First-principles data

YBiThO6 [Imm2]
functional: HSE06
calculated minimum direct energy gap: 1.33 eV

double perovskite CuBiCs2Cl6
functional: HSEsol
calculated minimum direct energy gap: 3.25 eV
theoretical density: 4.44 g/cc
E_hull (compound itself excluded from the hull): 11 meV atom⁻¹

MoCrSr2O6 [I4/m, no. 87]
functional: r²SCAN+U
calculated minimum direct energy gap: 0.88 eV

Sn2TiO6 [P4_2/mnm, no. 136]
functional: PBE
calculated minimum direct energy gap: 1.67 eV

Hg3B4O8 [P-1]
functional: r²SCAN+rVV10
calculated minimum direct energy gap: 3.20 eV

CuBaSF [P4/nmm, no. 129]
functional: HSE06
calculated minimum direct energy gap: 2.76 eV
lab value: band gap = 3.2 eV (298 K, bulk sample, undoped)

Mg2PbF6 [Fm-3m, no. 225]
functional: HSE06
calculated minimum direct energy gap: 6.76 eV
theoretical density: 5.05 g/cc
E_hull (compound itself excluded from the hull): 58 meV atom⁻¹

Be3H4Cl2 [P1, no. 1]
functional: HSE06
calculated minimum direct energy gap: 6.79 eV
theoretical density: 1.34 g/cc
E_hull (compound itself excluded from the hull): 26 meV atom⁻¹

Sc2S3 [Pnma, no. 62]
functional: HSE06
calculated minimum direct energy gap: 1.14 eV
lab value: Sc2S3 (Fddd): band gap = 2.8 eV

Si2H5Cl [Cmc2_1, no. 36]
functional: r²SCAN+D4
calculated minimum direct energy gap: 5.17 eV

Bi2PdNaCs [Cmcm, no. 63]
functional: HSE06
calculated minimum direct energy gap: 0.97 eV

RbAuBr2 [Pnma]
functional: HSE06
calculated minimum direct energy gap: 4.20 eV